Computed values

When cadmium-doped wurtzite ZnO (4.17% of cation sites) (unstressed, one Zn46Cd2O48 SQS, uniform polarity inversion across the flat-layer hexagonal state) is calculated with DFT (LDA) (remark: the same calculation in r2SCAN+rVV10 missed its lab check; real films switch at far lower fields), the forward-switching intrinsic E_c, from the steepest gradient of the energy–polarization path is 20.2 MV/cm and the intrinsic switching field from the maximum slope of the energy path, backward is 20.1 MV/cm. We ran DFT (LDA) on boron-doped wurtzite GaN (12.5% of cation sites) (unstressed, one Ga42B6N48 SQS, uniform polarity inversion across the flat-layer hexagonal state) (remark: the same calculation in r2SCAN+rVV10 missed its lab check; real films switch at far lower fields) and found that its forward-switching intrinsic E_c, from the steepest gradient of the energy–polarization path is 39.0 MV/cm and its intrinsic switching field from the maximum slope of the energy path, backward is 38.9 MV/cm. We ran r2SCAN+rVV10 on cation-codoped polar orthorhombic HfO2 containing La (6.25% of cation sites) and Nb (6.25% of cation sites) (mechanically free, single SQS configuration Hf28La2Nb2O64, uniform polarization flip, spacer layers turn polar and polar layers turn into spacers) (remark: this method missed its lab check; another path to the same state is lower; real films switch at far lower fields) and found that its forward-switching intrinsic E_c, from the steepest gradient of the energy–polarization path is 12.1 MV/cm and its intrinsic switching field from the maximum slope of the energy path, backward is 13.2 MV/cm. When wurtzite GaN with Y on 4.17% of the cation sites (stress-free, one quasi-random Ga46Y2N48 cell, uniform polarization reversal through the layered hexagonal structure) is calculated with DFT-PBEsol (remark: the same calculation in r2SCAN+rVV10 missed its lab check; real films switch at far lower fields), the forward-switching intrinsic E_c, from the steepest gradient of the energy–polarization path is 37.3 MV/cm and the intrinsic switching field from the maximum slope of the energy path, backward is 37.3 MV/cm. When Pca2₁ Hf0.5Zr0.5O2 with 6.25% Lu on cation sites, compensated by vacancies on 1.56% of O sites (mechanically free, single SQS configuration Hf15Zr15Lu2O63, uniform polarization flip, spacer layers turn polar and polar layers turn into spacers) is calculated with DFT-r2SCAN (remark: the same calculation in r2SCAN+rVV10 missed its lab check; real films switch at far lower fields), the forward-switching intrinsic E_c, from the steepest gradient of the energy–polarization path is 10.7 MV/cm and the intrinsic switching field from the maximum slope of the energy path, backward is 10.1 MV/cm. We ran DFT-r2SCAN on Pca2₁ ZrO2 with 3.12% Ca on cation sites, compensated by vacancies on 1.56% of O sites (0% biaxially strained (111) film, disorder represented by a single Zr31CaO63 SQS, concerted polarization flip via Pbcm as the oxygens pass between cations from one side of their plane to the other) (remark: the same calculation in r2SCAN+rVV10 missed its lab check; real films switch at far lower fields) and found that its forward-switching intrinsic E_c, from the steepest gradient of the energy–polarization path is 16.3 MV/cm and its intrinsic switching field from the maximum slope of the energy path, backward is 15.3 MV/cm. We ran r2SCAN+rVV10 on Pca2₁ ZrO2 with 6.25% La on cation sites, compensated by vacancies on 1.56% of O sites (stress-free, one Zr30La2O63 SQS, homogeneous ferroelectric reversal along the tetragonal-mediated path) (remark: this method missed its lab check; real films switch at far lower fields) and found that its forward-switching intrinsic E_c, from the steepest gradient of the energy–polarization path is 8.1 MV/cm and its intrinsic switching field from the maximum slope of the energy path, backward is 3.7 MV/cm. When Pca2₁ Hf0.5Zr0.5O2 with 6.25% Zn on cation sites, compensated by vacancies on 3.12% of O sites (mechanically free, single SQS configuration Hf15Zr15Zn2O62, uniform polarization flip, spacer layers turn polar and polar layers turn into spacers) is calculated with DFT-r2SCAN (remark: the same calculation in r2SCAN+rVV10 missed its lab check; real films switch at far lower fields), the forward-switching intrinsic E_c, from the steepest gradient of the energy–polarization path is 9.8 MV/cm and the intrinsic switching field from the maximum slope of the energy path, backward is 4.7 MV/cm.